{"formula": "Rh2RuZr3", "sg": "P4/mmm", "xc": "DFT (r2SCAN)", "d_NN(Zr–Ru) [Å]": 2.83, "d_NN(Zr–Rh) [Å]": 2.84}
{"formula": "RbCsGeO3", "sg": "C2/m", "xc": "DFT (r2SCAN)", "electron occupation of the 5p subshell per cesium atom": 5.9, "VBM-referenced center of mass of the occupied Cs 5p partial DOS [eV]": -6.72, "electron occupation of the 4p subshell per rubidium atom": 6.0, "VBM-referenced center of mass of the occupied Rb 4p partial DOS [eV]": -9.15, "electron occupation of the 4s subshell per germanium atom": 0.6, "VBM-referenced center of mass of the occupied Ge 4s partial DOS [eV]": -6.13}
{"formula": "PdNi2Si", "sg": "Cmcm", "xc": "DFT (r2SCAN)", "principal component of the electric field gradient at the nickel site [×10²¹ V/m²]": -1.88, "electric field gradient asymmetry η at the nickel nucleus": 0.04, "magnitude of e²qQ/h at the Ni site [MHz]": 7.36, "maximum nickel nuclear quadrupole resonance (NQR) frequency [MHz]": 3.68, "principal component of the electric field gradient at the palladium site [×10²¹ V/m²]": -2.52, "electric field gradient asymmetry η at the palladium nucleus": 0.13}
{"formula": "IrY4SeS2", "sg": "P2/m", "xc": "DFT (r2SCAN)", "ħω_p (intraband, unscreened) [eV]": 3.12, "smallest principal Drude plasma energy ħω_p [eV]": 2.97, "first (lowest) plasmon energy [eV]": 16.17, "solar-weighted absorptance of an optically thick sample [%]": 59, "visible light transmission (VLT) through a 10 nm film [%]": 56, "spectral extent of optical hyperbolicity [eV]": 0.00}
{"formula": "FePdBr6", "sg": "C2/m", "xc": "r²SCAN+U+rVV10", "in-plane electron mass [mₑ]": 0.66, "n-type DOS effective mass [mₑ]": 1.6, "conduction band effective density of states N_c at 300 K [cm⁻³]": 5.2e+19, "splitting between the lowest CB and the next like-spin CB [eV]": 0.17, "effective hole mass [mₑ]": 0.64, "hole effective mass parallel to the layers [mₑ]": 0.43}
{"formula": "ReLiNa4O6", "sg": "C2/m", "xc": "DFT (r2SCAN)", "E_f [eV atom⁻¹]": -1.94}
{"formula": "C15H13FO2", "sg": "P-1", "xc": "r²SCAN+rVV10", "electron effective mass [mₑ]": 18.00}
{"formula": "KTl2UTe4", "sg": "P2/m", "xc": "r²SCAN+rVV10", "E_f [eV atom⁻¹]": -0.73}
{"formula": "CrSnSe2", "sg": "R-3m", "xc": "DFT (r2SCAN)", "bulk resistivity times mean free path along the axis where the product is largest [×10⁻¹⁶ Ω m²]": 246}
{"formula": "ordered Mg0.5Zn1.5Cu", "sg": "P63/mmc", "xc": "DFT (r2SCAN)", "PDOS(E_F) of copper 3d orbitals per eV per atom of Cu": 0.054, "PDOS(E_F) of zinc 3d orbitals per eV per atom of Zn": 0.006}
{"formula": "GaInNi4La2", "sg": "P-3m1", "xc": "DFT (r2SCAN)", "real part ε_1 of the complex permittivity for 633 nm light": -3.7, "Im(ε) at 633 nm": 19}
{"formula": "Zn4AuMn", "sg": "P6/mmm", "xc": "DFT (r2SCAN)", "unscreened plasma frequency [eV]": 5.58, "√⟨v_F²⟩ [×10⁵ m/s]": 8.49, "ρλ [×10⁻¹⁶ Ω m²]": 13.8, "lowest Drude plasma frequency [eV]": 5.03, "plasma frequency along the direction where it is highest [eV]": 5.84, "resistivity–mean free path product along the best axis [×10⁻¹⁶ Ω m²]": 12.8}